| Compound | Symmetry | Case | Theory | Remark | Result | measured |
|---|---|---|---|---|---|---|
| ZnPdF$_6$ | No. 148 | - | r2SCAN+rVV10 | - | shear modulus 32 GPa; tensile modulus 79 GPa | - |
| In$_4$SbSe$_3$ | No. 139 | - | r2SCAN+rVV10 | - | shear modulus 26 GPa; tensile modulus 69 GPa | - |
| Hg$_4$TeSe$_2$S | No. 121 | - | r2SCAN+rVV10 | - | magnetic moment per atom 0.00 μ_B/atom | - |
| boron subphosphide (B$_6$P) | No. 166 | - | r²SCAN | - | ΔH$_f$ -0.33 eV atom⁻¹ | formation enthalpy = -129.7 kJ/mol (298 K, from white phosphorus; uncertainty up to 25 kcal/mol; assumed Debye temperature used, vapour equilibrium) |
| CaMg$_2$As$_2$ | No. 164 | - | TASK | - | calculated TASK lowest direct band gap minus fundamental band gap 1.06 eV | - |
| ZnBeTe$_2$ | No. 115 | - | Boltzmann equation in r2SCAN+rVV10 | - | r2SCAN Boltzmann-transport lattice thermal conductivity anisotropy (highest/lowest direction) at 300 K 1.20; lowest directional κ$_L$ at 300 K (r2SCAN, phonon BTE) 18.86 W/m-K; mean relative phonon linewidth at 300 K (dispersion-corrected r2SCAN) 0.5 %; average lattice thermal conductivity at 300 K from the Boltzmann transport equation with r2SCAN 21.38 W/m-K | - |
| Li3Ti2V3O10 | P-1 | - | r2SCAN+U | - | shear modulus 56 GPa; tensile modulus 142 GPa | - |
| GdTb(PO$_4$)$_2$ | No. 119 | (100) surface plane | r²SCAN | 4f levels left out | ionization potential (IP) 7.49 eV | - |
| angelellite (Fe$_4$O$_3$(AsO$_4$)$_2$) | - | - | r2SCAN+U | - | magnetic moment per atom 0.00 μ_B/atom | - |
| HgAu2GeTe3Se | Cm | - | r2SCAN+rVV10 | - | cell volume per atom 29.2 Å³ per atom | - |
| Mg$_4$ZnS$_5$ | No. 160 | - | HSE | - | calculated band-gap energy 3.92 eV | - |
| Li$_4$V$_7$O$_{12}$ | No. 4 | - | r2SCAN+U | - | cell volume per atom 9.3 Å³ per atom | - |
| Ni$_3$Hg$_2$S$_2$ | No. 166 | - | r²SCAN | - | ΔH$_f$ -0.29 eV atom⁻¹ | - |
| NaNd(CO$_3$)$_2$ | No. 26 | - | r2SCAN+rVV10 | - | cell volume per atom 11.3 Å³ per atom | - |
| Ce$_6$PaO$_{12}$ | No. 148 | - | r²SCAN | without scattering by electrons or spins; metallic, and in good metals electrons carry most of the heat; the lattice part leaves out scattering by electrons, so may be too high | a-axis lattice thermal conductivity at 300 K (r2SCAN, phonon BTE) 4.70 W/m-K; b-axis lattice thermal conductivity at 300 K from the Boltzmann transport equation with r2SCAN 4.70 W/m-K; r2SCAN BTE lattice thermal conductivity along c at 300 K 5.46 W/m-K; lattice contribution to the thermal conductivity at 300 K (directional average, single isotope per element, r2SCAN + BTE) 4.96 W/m-K; lattice thermal conductivity along the most conductive direction at 300 K (BTE, r2SCAN) 5.46 W/m-K | - |
| AgGaTeSe | No. 9 | (22-3) surface plane | r2SCAN+rVV10 | - | E$_{surf}$ 0.47 J m-2 | - |
| cinnabar CdTe | P3221 | - | HSE06+D3 | - | magnetic moment per atom 0.00 μ_B/atom | - |
| calcium monoaluminate (CaAl$_2$O$_4$) | No. 227 | (100) surface plane, alternate slab termination | r²SCAN | may be polar | E$_{surf}$ 1.75 J m-2 | - |
| HfSnO4 | P2/c | - | HSEsol | - | calculated band-gap energy 5.37 eV | - |
| Rb2Ag2Zn | Immm | - | r²SCAN | - | density ρ 4.80 g cm⁻³; E$_{compound}$ − E$_{competing}$ phases 105 meV atom⁻¹; atomization energy per atom 1.66 eV atom⁻¹; electronic DOS g(E$_F$) 0.46 per eV per atom | - |
| In$_6$TeO$_{12}$ | No. 148 | - | r²SCAN | - | lattice thermal conductivity along the most conductive direction at 300 K (BTE, r2SCAN) 6.09 W/m-K | - |
| TaSb$_3$O$_7$ | No. 2 | - | r2SCAN+rVV10 | - | ΔH$_f$ -1.90 eV atom⁻¹ | - |
| Li$_2$Cr$_2$(PO$_4$)$_3$ | No. 2 | - | r2SCAN+rVV10 | the magnetic order is undecided | magnetic moment per atom 0.26 μ_B/atom | - |
| TiTa$_3$ | No. 38 | - | r²SCAN | - | bulk modulus K 177 GPa | - |